DFT results

Pb₂ThSe₄ (I4̄2d, no. 122) by r2SCAN+rVV10 -> volume 27 Å³ per atom
ordered K₀.₅Na₀.₅NO₂ (C2/m, no. 12) by HSE06 -> calculated least direct gap 4.61 eV
CsScO₂ (R3m, no. 160) by PBEsol (remark: without LO-TO splitting) -> top optical phonon 494 cm⁻¹
LiPt₄In₄ (R3̄m, no. 166) by r2SCAN -> width of the hyperbolic range of photon energy 0.00 eV, chroma C* 17, lightness L* 84, redness a* 1, yellowness b* 17, least plasma energy over polarisations 4.79 eV
Zr₄InC₃ (R3̄m, no. 166) by r2SCAN -> net moment 0.0 μB per atom
anatase iridium dioxide (I4₁/amd, no. 141) by PBEsol -> net moment 0.0 μB per atom
ordered GaSb₀.₂₅As₀.₅P₀.₂₅ (I4̄2m, no. 121) by DD-RSH-CAM with spin-orbit coupling -> calculated band gap 1.2 eV
antimony sulfide bromide (Pnma, no. 62) by r2SCAN -> mean electron mass 0.48 electron masses
NaTlO (C2/m, no. 12) by r2SCAN+rVV10 -> density 7.32 g/cm³, energy above competing phases -26 meV/atom, cohesive energy 3.21 eV/atom
cesium magnesium tribromide (Pm3̄m, no. 221) by r2SCAN+rVV10 -> energy of formation -1.9 eV per atom
Tl₄Ta₂S₁₁ (P1̄, no. 2) by r2SCAN, of the electrons alone, at long wavelengths -> birefringence 0.113, refractive index 2.603
LiPtBe2 (Fm-3m) by linear response in PBEsol -> electron-phonon coupling λ 0.59
GeAsSe (Pnna, no. 52) by r2SCAN -> electronic permittivity 8.72
LiSrBr₃ (Cmcm, no. 63) by r2SCAN -> net moment 0.0 μB per atom
Ba₃Ti₂O₇ (Fmm2, no. 42) by HSE06 -> calculated band gap 3.9 eV
TlBO₃ (R3̄c, no. 167) by HSE06 -> volume 11 Å³ per atom
PbGeCl2F2 (Cm) by r2SCAN -> net moment 0.0 μB per atom
Li₂HgOCl₂ (Cmc2₁, no. 36) by r2SCAN -> electronic permittivity 3.15
Ca₂Mg₄Cd₅ (Ibam, no. 72) by r2SCAN -> density 4.63 g/cm³, energy above competing phases 40 meV/atom, cohesive energy 1.68 eV/atom, states at Fermi level 0.47 per eV per atom
KCuH₃ (I4/mmm, no. 139) by HSE06 -> calculated least direct gap 1.21 eV
Na₃GaP₂ (Ibam, no. 72) by r2SCAN -> net moment 0.0 μB per atom
příbramite (copper antimony diselenide) (Pnma, no. 62) by r2SCAN+D4 -> density-of-states mass of the electrons 0.79 mₑ, electrons' least distance to the next band, among the states near their edge 0.00 eV, electron mass in the lightest direction 0.16 mₑ, electron mass in the heaviest direction 0.78 mₑ, electrons' distance to the next band at their edge 0.02 eV, density-of-states mass of the holes 0.85 mₑ
Ca₇SCl₁₂ (R3̄, no. 148) by r2SCAN -> energy of formation -2.7 eV per atom
CaZnBeN₂ (P3m1, no. 156) by r2SCAN, averaged at 300 K -> mean hole mass 0.67 mₑ